Simulation summary

Within r²SCAN+rVV10, the reaction Ga(NMe2)* + 2 F* → Ga vacancy + GaF2(NMe2)(g) at a top Ga atom (originally bonded to 3 F and 2 O) on fluorinated beta-Ga2O3(010), 11.6 F/nm² (1.37 nm² cell) (remark: not checked against measurements; the surface is metastable, as it has a lower form) is found to have an E_des(etch product) of 5.68 eV.
Within HSE06-D3(BJ)//r²SCAN+rVV10, the reaction AlI* + 2 F* → Al vacancy + AlF2I(g) at a top Al atom (originally bonded to 4 F and 2 O) on AlOF in amorphous form (in a rebuilt form of the surface, 1.39 nm² cell) (remark: not checked against measurements; one site of one small amorphous model) is found to have an E_des(etch product) of 5.45 eV.
The reaction AlBr* + 2 F* → Al vacancy + AlF2Br(g) at a top Al atom (originally bonded to 2 O and 2 F) on a-Al2O3 with an areal fluorine density of 7.2×10¹⁴ cm⁻² (1.11 nm² cell) was studied in HSE06-D3(BJ)//r²SCAN+rVV10 (remark: not checked against measurements; one patch of a glass that a learned potential made; the surface is metastable, as it has a lower form), where its E_des(etch product) equals 3.26 eV.
Within rev-vdW-DF2//r²SCAN+rVV10, the reaction Mg(py)* + 2 Cl* → Mg vacancy + MgCl2(py)(g) (py = pyridine) at a top Mg atom (originally bonded to 5 Cl) on (10-14) MgCl2 (1.56 nm² cell) (remark: not checked against measurements) is found to have an E_des(etch product) of 2.83 eV.
Within RPBE//r²SCAN+rVV10, the reaction Ga(acac)3* → Ga vacancy + Ga(acac)3(g) at a top Ga atom (originally bonded to 5 F) on 5-coordinated surface site of GaF3 (01-12) (2.01 nm² cell) (remark: not checked against measurements; a state may be metastable) is found to have an E_des(etch product) of -1.18 eV.
The reaction Al(acac)2* + F* → Al vacancy + AlF(acac)2(g) at a top Al atom (originally bonded to 5 F) on α-AlF3 (11-20) surface (1.39 nm² cell) was studied in r²SCAN+rVV10 (remark: not checked against measurements; a state may be metastable), where its E_des(etch product) equals 5.05 eV.
The reaction Ni(TMEDA)* + 2 Cl* → Ni vacancy + NiCl2(TMEDA)(g) (TMEDA = tetramethylethylenediamine) at a top Ni atom (originally bonded to 5 Cl) on NiCl2(10-14) (1.44 nm² cell) was studied in HSE06-D3(BJ)//r²SCAN+rVV10 (remark: not checked against measurements), where its E_des(etch product) equals 2.62 eV.
Within HSE06-D3(BJ)//r²SCAN+rVV10, the reaction La(acac)* + 2 Cl* → La vacancy + LaCl2(acac)(g) at a top La atom (originally bonded to 8 Cl) on (10-10) LaCl3 (1.96 nm² cell) (remark: not checked against measurements) is found to have an E_des(etch product) of 4.75 eV.
The reaction Zr(CH3)2* + 2 F* → Zr vacancy + ZrF2(CH3)2(g) at a top Zr atom (originally bonded to 6 F) on β-ZrF4(-111) (1.80 nm² cell) was studied in r²SCAN+rVV10 (remark: not checked against measurements), where its E_des(etch product) equals 2.17 eV.
Within rev-vdW-DF2//r²SCAN+rVV10, the reaction ZnCl2(TMEDA)* + 2 H* (on O) → Zn vacancy holding 2 H + ZnCl2(TMEDA)(g) (TMEDA = tetramethylethylenediamine) at a top Zn atom (originally bonded to 3 O) on bare wurtzite ZnO(10-10) (1.34 nm² cell) (remark: not checked against measurements; a state may be metastable) is found to have an E_des(etch product) of 2.56 eV.
Within HSE06-D3(BJ)//r²SCAN+rVV10, the reaction Hf* + 4 F* → HfF4(g) at the added Hf atom (originally bonded to 6 F) on HfF4(100) with one added HfF4 unit (1.52 nm² cell) (remark: not checked against measurements) is found to have an E_des(etch product) of 1.69 eV.
The reaction Hf(acnac)2* + 2 F* → Hf vacancy + HfF2(acnac)2(g) (acnac = 4-iminopent-2-en-2-olate) at a top Hf atom (originally bonded to already come out onto the surface, 6.3 Å from its site, and has 6 F) on fluorinated (-111) surface of monoclinic HfO2 with 18.3 F atoms per nm² (in a rebuilt form of the surface, 1.31 nm² cell) was studied in r²SCAN+rVV10 (remark: not checked against measurements; the surface has many rebuilt forms, and lower ones may exist; the surface is metastable, as it has a lower form), where its E_des(etch product) equals 4.26 eV.